Calculated properties

Rb₂B₁₂H₁₂ (space group Fm3̄, No. 202) | r²SCAN | ε(0): 3.9
HgGa₄P₄Se (space group R3m, No. 160) | r²SCAN | ε(0): 14.0
Dy₃FeGaS₇ (space group P6₃, No. 173) | r²SCAN and HSE06 | ε(0): 15.9
AlPS₄ (space group I4̄, No. 82) | r²SCAN | ε(0): 7.0
Ba₃SiO₅ (space group P4̄3m, No. 215) | r²SCAN | ε(0): 14.8
Bi₂Ge₂O₇ (space group C2/m, No. 12) | r²SCAN | ε(0): 20.3
aluminogermanate sodalite Li₄Al₃Ge₃O₁₂Cl | r²SCAN | ε(0): 5.4
PtSeS (space group C2/m, No. 12) | r²SCAN and r²SCAN+rVV10 | ε(0): 13.8
CaC₂O₄ (space group Pmna, No. 53) | r²SCAN | ε(0): 4.3
KVP₂S₇ (space group C2, No. 5) | r²SCAN and HSE06 | ε(0): 11.6
NaCl·2H2O (space group P21/c) | r²SCAN and r²SCAN+rVV10 | ε(0): 4.6
ZnBeTe₂ (space group Pmn2₁, No. 31) | r²SCAN and r²SCAN+rVV10 | ε(0): 9.2
CaLaCrTiO₆ (space group Pc, No. 7) | r²SCAN+U and HSE06 | ε(0): 27.9
YMn3(BO3)4 (space group R3) | r²SCAN+U and HSE06 | ε(0): 10.1
Mg3MoO6 (space group R3) | r²SCAN | ε(0): 17.2
baddeleyite-type TaON | r²SCAN | ε(0): 25.2
SrCuF₆ (space group P1̄, No. 2) | r²SCAN and HSE06 | ε(0): 9.9
Ca₂BiSbO₆ (space group R3, No. 146) | r²SCAN | ε(0): 18.0
La2TeF4 (space group R-3m) | r²SCAN | ε(0): 16.0
Sr₃Fe₂TeO₉ (space group P3̄c1, No. 165) | r²SCAN+U and HSE06 (remark: has imaginary modes) | ε(0): 22.7
AgV₂O₆ (space group P1̄, No. 2) | r²SCAN and HSE06 | ε(0): 19.5
LaMnCrO6 (space group P-31c) | r²SCAN+U and HSE06 | ε(0): 28.9
Ti₂Ni₂GaBi (space group I4̄2d, No. 122) | r²SCAN | ε(0): 29.6
olivine-type Ca₂SiSe₄ | r²SCAN and r²SCAN+rVV10 | ε(0): 8.2
Y₃BO₆ (space group Cmc2₁, No. 36) | r²SCAN | ε(0): 14.4
ordered Cd₀.₂Zn₀.₈Te (space group P3m1, No. 156) | r²SCAN and r²SCAN+rVV10 | ε(0): 10.1
CsGdTe₄ (space group P4/nbm, No. 125) | r²SCAN+rVV10 and PBEsol | ε(0): 14.0
LuBi2O4Cl (space group P4/mmm) | r²SCAN | ε(0): 23.2
NaMgCl₃ (space group R3̄, No. 148) | r²SCAN | ε(0): 5.9
CaY₂SnO₆ (space group R3, No. 146) | r²SCAN | ε(0): 12.6
Cd₄TeSeS₂ (space group I4̄2m, No. 121) | r²SCAN and r²SCAN+rVV10 | ε(0): 9.8
MnGa₂F₆ (space group C2/c, No. 15) | r²SCAN+U and HSE06 | ε(0): 7.0